[DFT-PBEsol] Ta2VO6 in P42/mnm, No. 136, substitutional lutetium on the tantalum site (Lu_Ta), 1 in 8 (remark: not the ground state): net spin magnetic moment per cell = 10 μB, highest spin magnetic moment among all atomic sites = 1.757 μB
[HSE12] Sr2TeBr2(11-20) slab in P-3m1, No. 164, 7.1 Å film: calculated smallest direct gap = 3.316 eV
[DFT-PBEsol] Ti3TaW4 in Cmm2, No. 35: calculated bandgap = 0.0 eV
[DFT-PBEsol] Ta4NbMo5(110) slab in P4/mmm, No. 123, 9.0 Å film (remark: doubtful): electronic DOS in a window of about ±0.2 eV centered on the Fermi energy = 0.797 states/eV per atom
[DFT-PBEsol] Mg2ZnHgSe4 in Cm, No. 8: mean nearest-neighbour (NN) distance of mercury for a coordination number of 4 = 2.643 Å, mean nearest-neighbour (NN) distance of zinc for a coordination number of 4 = 2.472 Å
[DFT-PBEsol] Ag2GaS3 in Cc, No. 9 (remark: without LO-TO splitting): ω_max(Γ) = 345 1/cm
[DFT-HSE06] copper(II) tantalate(100) slab in P-1, No. 2, 10.9 Å film (remark: not the ground state): calculated bandgap = 3.3 eV [expt.: bulk CuTa2O6 (phase not stated): band gap 2.4 eV]
[DFT-r2SCAN] Fe4Pt(110) slab in I4/m, No. 87, 9.2 Å film: electronic DOS in a window of about ±0.2 eV centered on the Fermi energy = 0.730 states/eV per atom, spin polarisation in the vicinity of the Fermi level = -57.24 %, highest spin magnetic moment among all atomic sites = 3.268 μB
[DFT-PBEsol] Sc4CoZnGa2 in R-3m: electronic DOS in a window of about ±0.4 eV centered on the Fermi energy = 0.566 states/eV per atom, spin polarisation in the vicinity of the Fermi level = 4.29 %, highest spin magnetic moment among all atomic sites = 0.933 μB
[DFT-PBEsol] CoPdNi2 in I-4m2, No. 119: bulk modulus = 221 GPa
[DFT-r2SCAN] TaNiGe in P-62m, No. 189: electronic DOS in a window of about ±0.4 eV centered on the Fermi energy = 0.643 states/eV per atom
[r²SCAN+rVV10] Ba5V5O14 in P-3m1, No. 164, substitutional fluorine on the oxygen site (F_O) (2-fold site), 1 in 14: ΔE_sub = 0.0 eV
[DFT-PBEsol] PtPd14Bi in Amm2, neutral Pt-on-Pd antisite (site 2 of 7), 32-atom cell, from the pure elements: formation enthalpy = 0.0 eV
[r²SCAN+rVV10] RhNiSi2 in P4mm, No. 99, substitutional germanium on the silicon site (Ge_Si) (next to 4 Ni, 2 Rh and 4 Si), 1 in 16: electronic DOS in a window of about ±0.4 eV centered on the Fermi energy = 0.362 states/eV per atom
[r²SCAN+rVV10] V11Co in Immm, No. 71: electronic DOS in a window of about ±0.4 eV centered on the Fermi energy = 1.219 states/eV per atom
[DFT-r2SCAN] La5Si2Sb in Fmmm, No. 69, substitutional gallium on the silicon site (Ga_Si), 1 in 8: electronic DOS in a window of about ±0.4 eV centered on the Fermi energy = 1.078 states/eV per atom
[HSEsol] Cs2BiF6(111) slab in Fm-3m, No. 225, 16.1 Å film (remark: doubtful: the average over energy may be far from the value at the Fermi level itself, and can even change the other way): electronic DOS in a window of about ±0.2 eV centered on the Fermi energy = 0.521 states/eV per atom
[DFT-PBEsol] MnFeCoNi in I-4m2, (100) surface, 6.9 Å film (remark: doubtful): electronic DOS in a window of about ±0.2 eV centered on the Fermi energy = 1.194 states/eV per atom, spin polarisation in the vicinity of the Fermi level = -34.90 %, highest spin magnetic moment among all atomic sites = 3.476 μB
[DFT-PBEsol] NbPd8 in I4/mmm: volume per atom = 15 Å³ per atom
[PBEsol+SOC] GdSeO3Cl in Pnma, No. 62: highest spin magnetic moment among all atomic sites = 6.742 μB, maximum absolute site-resolved orbital moment m_orb = 0.018 μB
[DFT-PBEsol] Hf5Zn(110) slab in P4/mmm, No. 123, 6.7 Å film: surface energy = 1.8 J m⁻²
[DFT-r2SCAN] AgGaSe2O8 in C2/m, No. 12, neutral vacant oxygen site (Va_O) (site 1 of 3), 48-atom cell: largest host-atom relaxation distance = 0.280 Å
[DFT-r2SCAN] Sc5Ru4Ga(110) slab in P4/mmm, No. 123, 9.1 Å film: surface energy = 1.9 J m⁻²
[PET-OMAD-S (machine-learned potential)] Sn3Si2C in Cm, No. 8: Debye temperature (elastic) = 261.4 K
[r²SCAN+rVV10] Pt3Ni5GeSi3 in Pm, No. 6, neutral oxygen interstitial defect (O_i), 24-atom cell, from the pure elements: formation enthalpy = 0.8 eV
[HISS+SOC] cesium hexafluorotitanate(110) slab in Fm-3m, No. 225, 9.5 Å film: calculated bandgap = 8.1 eV
[DFT-HSE06] Sr2Au3Ga4Bi in P-4m2, No. 115, neutral vacant gallium site (Va_Ga) (site 2 of 3), 30-atom cell: electronic DOS in a window of about ±0.4 eV centered on the Fermi energy = 0.359 states/eV per atom
[optB88-vdW] Ti2Ni in Fd-3m, No. 227, substitutional indium on the titanium site (In_Ti) (6-fold site), 1 in 16 (remark: doubtful: it includes the strain energy of another functional's geometry): ΔE_sub = 0.6 eV
[DFT-PBEsol] Zr2I5Cl in Amm2, Te substituting for I (site 2 of 3), 20% Te (remark: doubtful): net spin magnetic moment per cell = 0.500 μB, highest spin magnetic moment among all atomic sites = 0.122 μB
[DFT-PBEsol] CdRhF6 in R-3, neutral Cd vacancy, 32-atom cell: electronic DOS in a window of about ±0.4 eV centered on the Fermi energy = 0.492 states/eV per atom, spin polarisation in the vicinity of the Fermi level = -79.48 %, net spin magnetic moment per cell = 6 μB, highest spin magnetic moment among all atomic sites = 0.852 μB
[HSEsol] Y3Zn2Ga, slab cut parallel to the (110) plane, about 8 Å thick, with Al for the outermost Ga: calculated bandgap = 0.0 eV
[vdW-DF2] CaIrIn4 in Pmma, No. 51: electronic DOS in a window of about ±0.4 eV centered on the Fermi energy = 0.376 states/eV per atom